Computed values

[GGA-PBE] MgZnO2 (Pmmn, no. 59), (010)-oriented surface, thickness t = 8.5 Å (remark: doubtful: it includes the strain energy of another functional's geometry): surface energy = 0.65 J/m²
[AM05] ZrTaWMoAl12 (Pmm2, no. 25) (remark: doubtful: it includes the strain energy of another functional's geometry): formation energy = -0.30 eV per atom
[GGA-PBE] C54 TiSi2 (Fddd), (001) surface, 17.0 Å film: density of states within about 0.2 eV of the Fermi level = 0.469 states/eV per atom
[GGA-PBEsol] SnGe3Se2Te2 (Cm, no. 8): formation energy = -0.21 eV per atom
[GGA-PBE] HfZrSi2 (P2_1/m, no. 11), (100)-oriented surface, thickness t = 10.6 Å: density of states within about 0.2 eV of the Fermi level = 0.519 states/eV per atom
[DFT-LDA] Sn5ZnO6 (Pm), sheet, 2 layers: mean electron effective mass = 0.69 electron masses
[r²SCAN] TiSi, thin film exposing the (010) face, thickness ~9 Å, Cu replacing the outermost Si atoms: density of states within about 0.2 eV of the Fermi level = 0.862 states/eV per atom
[HSE06@PBE] AlB2N3 (I-4m2, no. 119), (100)-oriented surface, thickness t = 8.1 Å: calculated smallest direct gap = 2.794 eV
[GGA-PBE] LaNi2P2 (I4/mmm, no. 139), neutral La vacancy (VLa), 25-atom cell, chemical potentials of the pure elements: formation energy = 4.14 eV
[PBEsol+D3(BJ)] MgZnSe2 (R-3m, no. 166), (10-10)-oriented surface, thickness t = 7.7 Å: ionization potential = 5.12 eV
[vdW-DF-C09] VWN2 (Imm2), (100) surface, 8.4 Å film: work function = 4.35 eV
[GGA-PBE] InScAl2O6 (P2_1/c, no. 14), (001)-oriented surface, thickness t = 7.7 Å: ionization potential = 5.95 eV